| crystal | symmetry | system | theory | remark | result | observed |
|---|---|---|---|---|---|---|
| rutile VO₂ | P4₂/mnm, No. 136 | (001) slab, 7.0 Å film | r²SCAN | doubtful | workfunction 4.7 eV | VO2 (P21/c): work function = 4.81 eV |
| Sc2HfNiCu2Al3 | Amm2 | (010) surface, 17.9 Å film | r2SCAN+rVV10 | - | workfunction 3.7 eV | - |
| CaAu₄Cd₂ | I4/mmm, No. 139 | - | PBEsol | - | enthalpy of formation -0.4 eV/atom | - |
| rhombohedral BiAlO₃ | - | point defect P_Al, 1 in 8 | AM05 | doubtful: it includes the strain energy of another functional's geometry | substitution energy E_sub 5.8 eV | - |